Y$_6$AlS$_5$ (space group C2/m); r²SCAN; electrons per atom (filled shells, Y 4d) 2.1; electrons per atom (filled shells, Al 3p) 2.5; band centre from the Fermi level (filled shells, Al 3p) -1.30 eV; electrons per atom (filled shells, S 3p) 4.7; band centre from the Fermi level (filled shells, S 3p) -5.24 eV
BaCoPuS3 (space group Cmcm); r²SCAN; electrons per atom (filled shells, Ba 5p) 6.0; band centre from the Fermi level (filled shells, Ba 5p) -13.78 eV; electrons per atom (filled shells, Co 3d) 7.7; band centre from the Fermi level (filled shells, Co 3d) -2.17 eV; electrons per atom (filled shells, Pu 6d) 2.3; electrons per atom (filled shells, Pu 5f) 5.4
Hf$_2$Zr$_4$C$_3$Sb$_3$ (space group C2/c); r²SCAN; electrons per atom (filled shells, Hf 5d) 3.0; electrons per atom (filled shells, Zr 4d) 3.0; electrons per atom (filled shells, C 2p) 3.3; band centre from the Fermi level (filled shells, C 2p) -3.45 eV; electrons per atom (filled shells, Sb 5s) 1.6; band centre from the Fermi level (filled shells, Sb 5s) -9.92 eV
RbK2OI (space group P4/mmm); r²SCAN+rVV10; electrons per atom (filled shells, Rb 4p) 6.0; band centre from the valence band top (filled shells, Rb 4p) -11.59 eV; electrons per atom (filled shells, K 3p) 6.0; band centre from the valence band top (filled shells, K 3p) -14.37 eV; electrons per atom (filled shells, O 2p) 5.4; band centre from the valence band top (filled shells, O 2p) -0.62 eV
Cs$_2$Np$_2$(PO$_4$)F$_7$ (space group P2$_1$/c); r²SCAN+U; electrons per atom (filled shells, P 3p) 1.0; band centre from the valence band top (filled shells, P 3p) -5.26 eV; electrons per atom (filled shells, O 2p) 4.9; band centre from the valence band top (filled shells, O 2p) -2.91 eV; electrons per atom (filled shells, F 2p) 5.5; band centre from the valence band top (filled shells, F 2p) -3.58 eV
Ca$_3$La$_5$Se$_8$ (space group R$\bar{3}$m); r²SCAN+rVV10; electrons per atom (filled shells, La 5d) 2.2; electrons per atom (filled shells, La 4f) 0.2; band centre from the Fermi level (filled shells, La 4f) -2.66 eV; electrons per atom (filled shells, Se 4p) 4.8; band centre from the Fermi level (filled shells, Se 4p) -4.34 eV
Y$_3$Cu$_8$In (space group R3m); r²SCAN; electrons per atom (filled shells, Y 4d) 2.4; band centre from the Fermi level (filled shells, Y 4d) -2.47 eV; electrons per atom (filled shells, Cu 3d) 9.7; band centre from the Fermi level (filled shells, Cu 3d) -3.20 eV; electrons per atom (filled shells, In 5s) 1.2; band centre from the Fermi level (filled shells, In 5s) -6.06 eV
Ba$_2$Ca$_3$Ag$_2$ (space group C2/m); r²SCAN; electrons per atom (filled shells, Ba 5p) 6.0; band centre from the Fermi level (filled shells, Ba 5p) -14.44 eV; electrons per atom (filled shells, Ag 4d) 9.9; band centre from the Fermi level (filled shells, Ag 4d) -4.97 eV
Bi$_2$InRhO$_6$ (space group P2$_1$/c); r²SCAN; electrons per atom (filled shells, Bi 6s) 1.8; band centre from the valence band top (filled shells, Bi 6s) -9.17 eV; electrons per atom (filled shells, Bi 6p) 1.3; band centre from the valence band top (filled shells, Bi 6p) -4.54 eV; electrons per atom (filled shells, In 5s) 0.6; band centre from the valence band top (filled shells, In 5s) -6.48 eV
Ti$_2$MnCoRh$_2$Ga$_2$ (space group P$\bar{4}$m2); r²SCAN; electrons per atom (filled shells, Rh 4d) 8.3; band centre from the Fermi level (filled shells, Rh 4d) -3.33 eV; electrons per atom (filled shells, Ga 4s) 1.2; band centre from the Fermi level (filled shells, Ga 4s) -7.68 eV; electrons per atom (filled shells, Ga 4p) 2.7; band centre from the Fermi level (filled shells, Ga 4p) -3.59 eV
Cs$_2$Rb$_2$RuO$_4$ (space group C2/m); r²SCAN; electrons per atom (filled shells, O 2p) 5.1; band centre from the valence band top (filled shells, O 2p) -2.57 eV
NaTlIn$_2$Cl$_4$ (space group P2/m); r²SCAN+rVV10; electrons per atom (filled shells, Cl 3p) 5.5; band centre from the valence band top (filled shells, Cl 3p) -3.50 eV
La$_3$RhPt$_8$ (space group R$\bar{3}$m); r²SCAN; electrons per atom (filled shells, La 5d) 2.1; band centre from the Fermi level (filled shells, La 5d) -3.30 eV; electrons per atom (filled shells, La 4f) 0.2; band centre from the Fermi level (filled shells, La 4f) -2.37 eV; electrons per atom (filled shells, Rh 4d) 8.3; band centre from the Fermi level (filled shells, Rh 4d) -2.39 eV
La$_2$OSe$_2$ (space group Cmc2$_1$); r²SCAN+rVV10; electrons per atom (filled shells, La 5d) 1.5; band centre from the valence band top (filled shells, La 5d) -2.29 eV; electrons per atom (filled shells, La 4f) 0.2; band centre from the valence band top (filled shells, La 4f) -1.29 eV; electrons per atom (filled shells, O 2p) 4.7; band centre from the valence band top (filled shells, O 2p) -2.21 eV
Pb(SeH)I (space group P6$_3$mc); r²SCAN+rVV10; electrons per atom (filled shells, Pb 6s) 2.0; band centre from the valence band top (filled shells, Pb 6s) -7.02 eV; electrons per atom (filled shells, Pb 6p) 1.5; electrons per atom (filled shells, H 1s) 0.6; band centre from the valence band top (filled shells, H 1s) -4.72 eV; electrons per atom (filled shells, Se 4p) 4.5
CrAlP (space group I4mm); r²SCAN; electrons per atom (filled shells, Cr 3d) 5.6; band centre from the valence band top (filled shells, Cr 3d) -2.21 eV; electrons per atom (filled shells, Al 3p) 2.1; electrons per atom (filled shells, P 3p) 3.4; band centre from the valence band top (filled shells, P 3p) -5.38 eV
ordered CeGa$_{0.5}$Al$_{2.5}$ (space group Amm2); r²SCAN; electrons per atom (filled shells, Ce 5d) 2.6; band centre from the Fermi level (filled shells, Ce 5d) -1.97 eV; electrons per atom (filled shells, Ce 4f) 1.1; band centre from the Fermi level (filled shells, Ce 4f) -0.26 eV; electrons per atom (filled shells, Ga 4s) 1.1; band centre from the Fermi level (filled shells, Ga 4s) -6.01 eV
anti-Ruddlesden–Popper Ba4As2O (space group I4/mmm); r²SCAN+rVV10; electrons per atom (filled shells, O 2p) 5.3; band centre from the valence band top (filled shells, O 2p) -2.79 eV
La$_4$FeRu$_3$As$_4$O$_4$ (space group P$\bar{4}$m2); r²SCAN; electrons per atom (filled shells, O 2p) 4.7; band centre from the Fermi level (filled shells, O 2p) -4.07 eV
ZrAg$_4$ (space group Pnma); r²SCAN; electrons per atom (filled shells, Zr 4d) 3.2; band centre from the Fermi level (filled shells, Zr 4d) -2.22 eV; electrons per atom (filled shells, Ag 4d) 9.8; band centre from the Fermi level (filled shells, Ag 4d) -5.19 eV
La$_8$C$_3$N (space group P6$_3$mc); r²SCAN; electrons per atom (filled shells, N 2p) 3.9; band centre from the Fermi level (filled shells, N 2p) -2.84 eV
La3SiN3Se2 (space group R-3); r²SCAN; electrons per atom (filled shells, La 5d) 1.5; band centre from the valence band top (filled shells, La 5d) -1.92 eV; electrons per atom (filled shells, La 4f) 0.2; band centre from the valence band top (filled shells, La 4f) -1.00 eV; electrons per atom (filled shells, Si 3p) 1.1; band centre from the valence band top (filled shells, Si 3p) -3.76 eV
Cs$_2$Pt(IO$_3$)$_6$ (space group R$\bar{3}$); r²SCAN; electrons per atom (filled shells, O 2p) 4.9; band centre from the valence band top (filled shells, O 2p) -2.51 eV
NiSiSe3 (space group C2/m); r²SCAN+rVV10; electrons per atom (filled shells, Ni 3d) 8.8; band centre from the valence band top (filled shells, Ni 3d) -1.20 eV; electrons per atom (filled shells, Si 3p) 2.3; electrons per atom (filled shells, Se 4p) 4.4; band centre from the valence band top (filled shells, Se 4p) -3.36 eV